Simulation summary

Within r²SCAN+rVV10, the reaction Ru(tmm)(CO)3 → Ru(tmm)(CO)2* + CO (Ru(tmm)(CO)3 = tricarbonyl(trimethylenemethane)ruthenium) at a full inhibitor layer of CF3COOH (bound by CF3COOH + NH2* → C2O2F3* + NH3; 3.4 per nm²), less one molecule per cell, on amorphous Si3N4 with 4.3 NH2 and 4.3 NH per nm² (1.16 nm² cell) (remark: an unconfirmed saddle; one patch of a glass that a learned potential made; the slab has a lower form) is found to have a Bader atomic charge of the N atom taking part in the reaction, at the transition state of -1.60 e, a Bader atomic charge of the Ru atom taking part in the reaction, at the transition state of 0.84 e and a Bader atomic charge of the C atom taking part in the reaction, at the transition state of 1.11 e.